Q: What does r²SCAN give for the titanium platinum nickel germanide TiPtNi2Ge2 (P4mm)?
A: The density of states within about 0.2 eV of the Fermi energy is 1.006 states/eV per atom, the Voigt–Reuss–Hill shear modulus is 38.19 GPa, the Young's modulus (Voigt–Reuss–Hill average) is 106.9 GPa, the c11 is 221.6 GPa, the c12 is 132.9 GPa and the c13 is 156.2 GPa.

Task: estimate the vdW-DF2 result for intermetallic ZrCdAl2 (P4/mmm).
Answer: density of states within about 0.2 eV of the Fermi energy 0.300 states/eV per atom, Fermi velocity averaged over the Fermi surface 7.204 10⁵ m/s, Voigt–Reuss–Hill shear modulus 50.24 GPa, Young's modulus (Voigt–Reuss–Hill average) 124.7 GPa, c11 142.8 GPa and c12 54.76 GPa

Q: What does PBEsol give for the strontium calcium niobium oxide Sr2CaNbO6 (C2/m)?
A: The density of states within about 0.2 eV of the Fermi energy is 1.115 states/eV per atom.

Q: What does r2SCAN+SOC give for Sr5Ag (P4/mmm) (-1% biaxial strain in the (100) plane)?
A: The density of states within about 0.2 eV of the Fermi energy is 1.039 states/eV per atom.

Task: estimate the PBEsol+SOC result for intermetallic ThPb (R-3m) (remark: doubtful).
Answer: density of states within about 0.2 eV of the Fermi energy 0.777 states/eV per atom and Fermi velocity averaged over the Fermi surface 4.661 10⁵ m/s

Task: estimate the r2SCAN+rVV10 result for intermetallic TiMoMn4 (F-43m).
Answer: density of states within about 0.2 eV of the Fermi energy 1.460 states/eV per atom

Task: estimate the r2SCAN+rVV10 result for NiAg5 (Cmmm).
Answer: density of states within about 0.2 eV of the Fermi energy 0.344 states/eV per atom

Q: What does PBEsol+SOC give for intermetallic MoPd4 (I4/m)?
A: The density of states within about 0.2 eV of the Fermi energy is 0.836 states/eV per atom.

Q: What does LAK give for infinite-layer SrCuO2 (-1.2% biaxial strain in the (100) plane)?
A: The density of states within about 0.2 eV of the Fermi energy is 0.174 states/eV per atom and the Fermi velocity averaged over the Fermi surface is 6.861 10⁵ m/s.

Q: What does r2SCAN+rVV10 give for V6WFe (Amm2) (+0.5% biaxial strain in the (001) plane)?
A: The density of states within about 0.2 eV of the Fermi energy is 1.038 states/eV per atom, the E_strained − E_unstrained is 0.385 meV per atom and the half-trace of the in-plane stress tensor (compression negative) is 1.264 GPa.

Task: estimate the r2SCAN+D3(BJ) result for ZrSeTe (C2/m) (+0.8% uniaxial strain along [010]).
Answer: density of states within about 0.2 eV of the Fermi energy 0.064 states/eV per atom, E_strained − E_unstrained 0.437 meV per atom and longitudinal stress in uniaxial tension (+) or compression (−) 0.680 GPa

Task: estimate the vdW-DF result for Rh2Pt3 (R-3m).
Answer: density of states within about 0.2 eV of the Fermi energy 1.699 states/eV per atom

Task: estimate the SG4 result for intermetallic YZnAl (P6_3/mmc) (-3.6% biaxial strain in the (0001) plane) (remark: doubtful: the average over energy may be far from the value at the Fermi level itself, and can even change the other way).
Answer: density of states within about 0.2 eV of the Fermi energy 0.565 states/eV per atom

Task: estimate the HSE03 result for intermetallic Sc2Pd2Pb (P4/mbm) (remark: doubtful).
Answer: density of states within about 0.2 eV of the Fermi energy 0.402 states/eV per atom

Q: What does vdW-DF3-opt2 give for Y6C2N (C2/m)?
A: The density of states within about 0.2 eV of the Fermi energy is 0.874 states/eV per atom.

Q: What does N12 give for CaMg3La2Ni4 (C222)?
A: The density of states within about 0.2 eV of the Fermi energy is 0.666 states/eV per atom.

Q: What does PBEsol give for intermetallic Ru2Rh4CoCu (C222)?
A: The density of states within about 0.2 eV of the Fermi energy is 1.308 states/eV per atom, the near-E_F spin polarization is -7.01 %, the Voigt–Reuss–Hill shear modulus is 141.8 GPa, the Young's modulus (Voigt–Reuss–Hill average) is 362.6 GPa, the Poisson's ratio (Hill) is 0.279 and the polycrystalline longitudinal sound velocity is 6.242 km/s.

Task: estimate the TM result for the zirconium molybdenum silicide ZrMoSi (I4/mmm).
Answer: density of states within about 0.2 eV of the Fermi energy 0.529 states/eV per atom

Task: estimate the PBEsol+U+SOC result for the gadolinium bismuth oxide Gd2BiO2 (I4/mmm).
Answer: density of states within about 0.2 eV of the Fermi energy 0.136 states/eV per atom, largest on-site spin moment 6.817 μ_B and highest atom-resolved orbital moment m_L in absolute value 0.008 μ_B

Q: What does TM give for intermetallic Ti2Co3Al (P4/mmm) (-2.25% biaxial strain in the (001) plane)?
A: The density of states within about 0.2 eV of the Fermi energy is 0.506 states/eV per atom, the near-E_F spin polarization is 61.93 % and the largest on-site spin moment is 1.032 μ_B.

Q: What does MS-PBEl give for the silver antimonide Ag4Sb (C2/m)?
A: The density of states within about 0.2 eV of the Fermi energy is 0.281 states/eV per atom.

Q: What does vdW-DF-C09 give for the titanium platinum selenide Ti2PtSe6 (C2/m) (at 3 GPa)?
A: The density of states within about 0.2 eV of the Fermi energy is 0.238 states/eV per atom.

Task: estimate the LDA result for BeHg3STe3 (Pmm2).
Answer: density of states within about 0.2 eV of the Fermi energy 0.025 states/eV per atom

Task: estimate the HSE06 result for CaCu6Ga2 (P4/mmm) (on the lattice of CaCu6Si2).
Answer: density of states within about 0.2 eV of the Fermi energy 0.292 states/eV per atom

Task: estimate the OFR2 result for the niobium molybdenum sulfide NbMoS4 (R3m) (at 4.5 GPa) (remark: doubtful: the average over energy may be far from the value at the Fermi level itself, and can even change the other way).
Answer: density of states within about 0.2 eV of the Fermi energy 0.428 states/eV per atom

Task: estimate the HSE06 result for La2CuN3 (Immm) (+2.4% biaxial strain in the (100) plane).
Answer: density of states within about 0.2 eV of the Fermi energy 0.307 states/eV per atom, near-E_F spin polarization -54.09 %, largest on-site spin moment 0.085 μ_B and half-trace of the in-plane stress tensor (compression negative) 7.112 GPa

Task: estimate the LDA result for intermetallic Ir7RhNi2 (P3m1).
Answer: density of states within about 0.2 eV of the Fermi energy 1.382 states/eV per atom

Q: What does WC give for W (-2.25% uniaxial strain along [111], other dimensions held)?
A: The density of states within about 0.2 eV of the Fermi energy is 0.460 states/eV per atom, the Fermi velocity averaged over the Fermi surface is 8.201 10⁵ m/s and the longitudinal stress in uniaxial tension (+) or compression (−) is -13.05 GPa.

Q: What does optB88-vdW give for ZrCoNi (Cmcm) (on the lattice of TaCoNi)?
A: The density of states within about 0.2 eV of the Fermi energy is 0.791 states/eV per atom.

Task: estimate the r²SCAN result for intermetallic Cu2In5 (C2/m).
Answer: density of states within about 0.2 eV of the Fermi energy 0.381 states/eV per atom

Task: estimate the PBEsol result for B2 IrAl (at 12 GPa).
Answer: density of states within about 0.2 eV of the Fermi energy 0.260 states/eV per atom and Fermi velocity averaged over the Fermi surface 4.636 10⁵ m/s

Q: What does PBEsol give for PbGe3 (P-4m2) (+0.5% biaxial strain in the (110) plane)?
A: The density of states within about 0.2 eV of the Fermi energy is 0.123 states/eV per atom, the E_strained − E_unstrained is 0.321 meV per atom and the half-trace of the in-plane stress tensor (compression negative) is 0.391 GPa.